DFT results

Compound, Case, Theory, Displacement of Si along the outward surface normal after 89.27 fs [angstrom], Displacement of Si along the outward surface normal after 121.07 fs [angstrom]
"bare CoSi2(111), ending in a Si-Co-Si trilayer", "recoil ejection of Si from the surface, kick along the outward normal to the Si atom, which has 3 Si-Si and 3 Si-Co bonds to the surface and is outermost, 1.10 nm² cell at 0 K, one trajectory after a recoil of 6.962 eV", r2SCAN molecular dynamics, 3.53, 4.06